DFT results

r2SCAN+rVV10 gives Hf$_{0.69}$Zr$_{0.14}$Ta$_{0.12}$La$_{0.05}$O$_{2.04}$ glass (remark: a learned potential made the glass) a ρ of 8.560 g cm⁻³, an elastic modulus of 125 GPa, a mean cation coordination number of 6.44, a mean bond length of 2.119 angstrom and an E$_{form}$ of -3.63 eV/atom.
r2SCAN+rVV10 predicts that Al$_{0.67}$Si$_{0.17}$Zr$_{0.16}$O$_{1.67}$ glass (remark: a learned potential made the glass) has a ρ of 3.549 g cm⁻³, an elastic modulus of 141 GPa, a mean cation coordination number of 4.83, a mean bond length of 1.859 angstrom and an E$_{form}$ of -3.24 eV/atom.
r2SCAN with HSE06's shift gives Ge$_{0.29}$As$_{0.41}$Te$_{0.3}$ glass (remark: a learned potential made the glass) a n (λ = 1550 nm) of 4.366.
r2SCAN+rVV10 predicts that Si$_{0.67}$K$_{0.17}$Na$_{0.16}$O$_{1.51}$ glass (remark: a learned potential made the glass) has a ρ of 2.324 g cm⁻³, an elastic modulus of 45.5 GPa, a mean cation coordination number of 4.63, a mean bond length of 2.078 angstrom and an E$_{form}$ of -2.82 eV/atom.
r2SCAN with HSE06's shift predicts that Ge$_{0.26}$Sb$_{0.29}$Te$_{0.45}$ glass (remark: a learned potential made the glass) has a n (λ = 1550 nm) of 5.346.
r2SCAN+rVV10 gives As$_{0.15}$Sb$_{0.35}$Se$_{0.45}$S$_{0.05}$ glass (remark: a learned potential made the glass) a ρ of 5.088 g cm⁻³, an elastic modulus of 20.3 GPa, an average coordination number Z of 2.62, a mean bond length of 2.613 angstrom and an E$_{form}$ of -0.117 eV/atom.
r2SCAN with HSE06's shift predicts that Ge$_{0.63}$Pb$_{0.37}$O$_{1.63}$ glass (remark: a learned potential made the glass) has a calculated Tauc band gap of 3.86 eV and a n (λ = 633 nm) of 1.955.
r2SCAN meta-GGA gives Si$_{0.65}$La$_{0.18}$Ti$_{0.11}$Zr$_{0.06}$O$_{1.91}$ glass (remark: a learned potential made the glass) a static relative permittivity of 8.95.
r2SCAN with HSE06's shift gives amorphous P10Se60Te30 (remark: a learned potential made the glass; this method failed a lab check: Tauc gap, between like materials) a calculated Tauc band gap of 0.915 eV.
r2SCAN meta-GGA gives glassy Co$_{0.45}$Fe$_{0.23}$Hf$_{0.16}$Nb$_{0.16}$ (remark: a learned potential made the glass) a ρ of 9.960 g cm⁻³, an average coordination number Z of 12.5, a mean bond length of 2.702 angstrom and an E$_{form}$ of 0.00520 eV/atom.
a learned potential predicts that Ta$_{0.44}$Al$_{0.31}$La$_{0.2}$Si$_{0.05}$O$_{1.96}$ glass has a ρ of 6.058 g cm⁻³, a total atomic number density of 72.81 atoms/nm³ and a mean cation coordination number of 5.623.
r2SCAN meta-GGA gives amorphous Ge30Ga20Sb12Te38 (remark: a learned potential made the glass) a static relative permittivity of 21.5.
r2SCAN+rVV10 gives silicon aluminum oxynitride glass (Al/(Si+Al) = 0.3, N/(N+O) = 0.7) (remark: a learned potential made the glass) a ρ of 2.942 g cm⁻³, an elastic modulus of 195 GPa, a mean cation coordination number of 4.04, a mean bond length of 1.758 angstrom and an E$_{form}$ of -1.66 eV/atom.
r2SCAN meta-GGA predicts that Si$_{0.54}$K$_{0.3}$Na$_{0.16}$O$_{1.31}$ glass (remark: a learned potential made the glass) has a static relative permittivity of 6.46.
r2SCAN+rVV10 predicts that Zn$_{0.55}$Si$_{0.25}$W$_{0.2}$O$_{1.65}$ glass (remark: a learned potential made the glass) has a ρ of 4.990 g cm⁻³, an elastic modulus of 66.4 GPa, a mean cation coordination number of 4.36, a mean bond length of 1.868 angstrom and an E$_{form}$ of -2.18 eV/atom.
r2SCAN meta-GGA predicts that amorphous H50N18Si17C15 at 2.217 g/cm³ (remark: a learned potential made the glass) has a static relative permittivity of 5.65.
r2SCAN+rVV10 predicts that amorphous N42Si30C28 at 3.227 g/cm³ (remark: a learned potential made the glass) has an elastic modulus of 301 GPa, an average coordination number Z of 3.42, a mean bond length of 1.662 angstrom, an E$_{form}$ of -0.415 eV/atom and a pressure of 10 GPa.
r2SCAN with HSE06's shift gives Ga$_{0.18}$Sb$_{0.32}$Te$_{0.5}$ glass (remark: a learned potential made the glass; this method failed a lab check: Tauc gap, between like materials) a calculated Tauc band gap of 0.724 eV.
r2SCAN with HSE06's shift predicts that amorphous P15As5Se80 (remark: a learned potential made the glass; this method failed a lab check: Tauc gap, between like materials) has a calculated Tauc band gap of 1.48 eV.
r2SCAN+rVV10 predicts that amorphous H40Si30N20O10 at 2.362 g/cm³ (remark: a learned potential made the glass) has an elastic modulus of 94.5 GPa, a mean bond length of 1.713 angstrom, an E$_{form}$ of -0.798 eV/atom and a pressure of 7.2 GPa.
r2SCAN meta-GGA gives glassy Zr$_{0.34}$Cu$_{0.22}$Hf$_{0.19}$B$_{0.25}$ (remark: a learned potential made the glass) a ρ of 8.419 g cm⁻³, an average coordination number Z of 11.5, a mean bond length of 2.814 angstrom and an E$_{form}$ of -0.197 eV/atom.
r2SCAN with HSE06's shift predicts that silicon boron oxynitride glass (B/(Si+B) = 0.06, N/(N+O) = 0.82) (remark: a learned potential made the glass) has a calculated Tauc band gap of 4.70 eV and a n (λ = 633 nm) of 1.950.
r2SCAN with HSE06's shift predicts that Ge$_{0.5}$Te$_{0.45}$S$_{0.05}$ glass (remark: a learned potential made the glass) has a n (λ = 1550 nm) of 4.688.
r2SCAN+rVV10 predicts that C-Si glass (35 at.% Si, balance C, 2.791 g/cc) (remark: a learned potential made the glass) has an elastic modulus of 280 GPa, a mean bond length of 1.805 angstrom, an E$_{form}$ of 0.421 eV/atom and a pressure of -2.0 GPa.
r2SCAN+rVV10 predicts that amorphous Si59Mg41 oxynitride with 9% N (remark: a learned potential made the glass) has a ρ of 2.714 g cm⁻³, an elastic modulus of 101 GPa, a mean cation coordination number of 4.24, a mean bond length of 1.811 angstrom and an E$_{form}$ of -2.80 eV/atom.
r2SCAN+rVV10 predicts that Hf$_{0.59}$Nb$_{0.29}$Y$_{0.12}$O$_{2.08}$ glass (remark: a learned potential made the glass) has a ρ of 7.385 g cm⁻³, an elastic modulus of 127 GPa, a mean cation coordination number of 6.33, a mean bond length of 2.100 angstrom and an E$_{form}$ of -3.48 eV/atom.
r2SCAN meta-GGA gives Zr$_{0.5}$Hf$_{0.27}$La$_{0.23}$O$_{1.89}$ glass (remark: a learned potential made the glass) a static relative permittivity of 23.7.
r2SCAN with HSE06's shift gives amorphous B57Si35H8 at 2.278 g/cm³ (remark: a learned potential made the glass; this method failed a lab check: refractive index) a n (λ = 633 nm) of 3.359.
HSE06 hybrid DFT gives Si$_{0.18}$As$_{0.27}$S$_{0.55}$ glass (remark: a learned potential made the glass) a calculated energy gap excluding band tails of 3.03 eV.
r2SCAN meta-GGA predicts that Si$_{0.54}$La$_{0.4}$B$_{0.06}$O$_{1.77}$ glass (remark: a learned potential made the glass) has a static relative permittivity of 11.8.
r2SCAN meta-GGA predicts that glassy Zr$_{0.65}$Cu$_{0.21}$Al$_{0.14}$ (remark: a learned potential made the glass) has a ρ of 6.414 g cm⁻³, an average coordination number Z of 12.3, a mean bond length of 3.042 angstrom and an E$_{form}$ of -0.105 eV/atom.
r2SCAN+rVV10 predicts that amorphous C80Si20 at 2.747 g/cm³ (remark: a learned potential made the glass) has an elastic modulus of 287 GPa, an average coordination number Z of 3.53, a mean bond length of 1.668 angstrom, an E$_{form}$ of 0.550 eV/atom and a pressure of 4.0 GPa.